{"formula": "D0c Pt₃Al", "xc": "r2SCAN", "remark": "has imaginary modes", "most imaginary phonon frequency [1/cm]": -38, "maximum phonon frequency [1/cm]": 342}
{"formula": "Ge1 O5 Sc2", "sg": "C2/c, #15", "xc": "r2SCAN", "remark": "has imaginary modes", "most imaginary phonon frequency [1/cm]": -18, "maximum phonon frequency [1/cm]": 870, "frequency of the highest longitudinal optical (LO) mode at the Γ point [1/cm]": 870}
{"formula": "Ag2 S4 Sb1 Y1", "sg": "P2/m, #10", "xc": "r2SCAN", "remark": "has imaginary modes", "most imaginary phonon frequency [1/cm]": -111, "maximum phonon frequency [1/cm]": 290}
{"formula": "rhombohedral cesium germanium triiodide", "xc": "r2SCAN+rVV10", "remark": "has imaginary modes", "most imaginary phonon frequency [1/cm]": -8, "maximum phonon frequency [1/cm]": 171, "frequency of the highest longitudinal optical (LO) mode at the Γ point [1/cm]": 169}
{"formula": "Ba4 O12 Ta2 Ti1 Zn1", "sg": "I4₁/amd, #141", "xc": "r2SCAN", "remark": "has imaginary modes", "most imaginary phonon frequency [1/cm]": -109, "maximum phonon frequency [1/cm]": 805}
{"formula": "O6 Pt1 Sc1 Sr2", "sg": "C2/m, #12", "xc": "r2SCAN", "remark": "has imaginary modes", "most imaginary phonon frequency [1/cm]": -46}
{"formula": "dittmarite-type NH₄NiPO₄·H₂O", "xc": "r2SCAN+U+rVV10", "remark": "has imaginary modes", "most imaginary phonon frequency [1/cm]": -128, "maximum phonon frequency [1/cm]": 3588, "frequency of the highest longitudinal optical (LO) mode at the Γ point [1/cm]": 3588}
{"formula": "In2 N1 Sr4", "sg": "I4₁/amd, #141", "xc": "r2SCAN", "remark": "has imaginary modes", "most imaginary phonon frequency [1/cm]": -13, "maximum phonon frequency [1/cm]": 364}
{"formula": "K4 O12 Sr1 U3", "sg": "Im3̄m, #229", "xc": "r2SCAN", "remark": "has imaginary modes", "most imaginary phonon frequency [1/cm]": -55, "maximum phonon frequency [1/cm]": 815}
{"formula": "N7 Si4 Sr1 Y1", "sg": "P6₃mc, #186", "xc": "r2SCAN", "remark": "has imaginary modes", "most imaginary phonon frequency [1/cm]": -56, "maximum phonon frequency [1/cm]": 1074, "frequency of the highest longitudinal optical (LO) mode at the Γ point [1/cm]": 1074}
{"formula": "Se3S2", "sg": "Cc", "xc": "r2SCAN+rVV10", "remark": "has imaginary modes", "most imaginary phonon frequency [1/cm]": -17, "maximum phonon frequency [1/cm]": 425}
{"formula": "Bi₂Ti₂O₇ (bismuth pyrotitanate)", "sg": "Fd3̄m, #227", "xc": "r2SCAN", "remark": "has imaginary modes", "most imaginary phonon frequency [1/cm]": -131, "maximum phonon frequency [1/cm]": 760}
{"formula": "Ga1 O5 Sr1 W1", "sg": "C2/c, #15", "xc": "r2SCAN+U", "remark": "has imaginary modes", "most imaginary phonon frequency [1/cm]": -170, "maximum phonon frequency [1/cm]": 857}
{"formula": "O6 Sr1 Te2", "sg": "P312, #149", "xc": "r2SCAN", "remark": "has imaginary modes", "most imaginary phonon frequency [1/cm]": -165, "maximum phonon frequency [1/cm]": 691, "frequency of the highest longitudinal optical (LO) mode at the Γ point [1/cm]": 691}
{"formula": "F1 La3 O12 Se4", "sg": "P6₃mc, #186", "xc": "r2SCAN", "remark": "has imaginary modes", "most imaginary phonon frequency [1/cm]": -14, "maximum phonon frequency [1/cm]": 862, "frequency of the highest longitudinal optical (LO) mode at the Γ point [1/cm]": 862}
{"formula": "As2 Cs2 Ga2 O7", "sg": "Imm2, #44", "xc": "r2SCAN", "remark": "has imaginary modes", "most imaginary phonon frequency [1/cm]": -41, "maximum phonon frequency [1/cm]": 840, "frequency of the highest longitudinal optical (LO) mode at the Γ point [1/cm]": 840}
{"formula": "Cs2 F4 O1 Te1", "sg": "Cmcm, #63", "xc": "r2SCAN", "remark": "has imaginary modes", "most imaginary phonon frequency [1/cm]": -22, "maximum phonon frequency [1/cm]": 853, "frequency of the highest longitudinal optical (LO) mode at the Γ point [1/cm]": 853}
{"formula": "B1 Pt2", "sg": "P6₃/mmc, #194", "xc": "r2SCAN", "remark": "has imaginary modes", "most imaginary phonon frequency [1/cm]": -11, "maximum phonon frequency [1/cm]": 560}
{"formula": "Sn2VF6", "sg": "C2/c", "xc": "r2SCAN+U", "remark": "has imaginary modes", "most imaginary phonon frequency [1/cm]": -14, "maximum phonon frequency [1/cm]": 489, "frequency of the highest longitudinal optical (LO) mode at the Γ point [1/cm]": 489}
{"formula": "Ba1 Fe1 La1 O4", "sg": "I4mm, #107", "xc": "r2SCAN+U", "remark": "has imaginary modes", "most imaginary phonon frequency [1/cm]": -72, "maximum phonon frequency [1/cm]": 690, "frequency of the highest longitudinal optical (LO) mode at the Γ point [1/cm]": 628}
{"formula": "CaFeGe2O6", "sg": "C2/c", "xc": "r2SCAN+U", "remark": "has imaginary modes", "most imaginary phonon frequency [1/cm]": -189, "maximum phonon frequency [1/cm]": 886, "frequency of the highest longitudinal optical (LO) mode at the Γ point [1/cm]": 865}
{"formula": "FeF2", "sg": "Pbcn", "xc": "r2SCAN+U", "remark": "has imaginary modes", "most imaginary phonon frequency [1/cm]": -318, "maximum phonon frequency [1/cm]": 515, "frequency of the highest longitudinal optical (LO) mode at the Γ point [1/cm]": 515}
{"formula": "Sr4CuZnW2O12", "sg": "P4/m", "xc": "r2SCAN", "remark": "has imaginary modes", "most imaginary phonon frequency [1/cm]": -212, "maximum phonon frequency [1/cm]": 846}
{"formula": "In2 Sn2 Te5", "sg": "C2/m, #12", "xc": "r2SCAN+rVV10", "remark": "has imaginary modes", "most imaginary phonon frequency [1/cm]": -12}